Computed values

Crystal & Symmetry & Functional & Crystal density [g/cm3] & Energy above the convex hull of competing phases [meV/atom] & Cohesive energy of the solid [eV/atom] \\
\hline
triclinic Sc$_4$Sn$_3$O$_{12}$ & P$\bar{1}$ & r2SCAN meta-GGA & 5.48 & 29 & 6.04 \\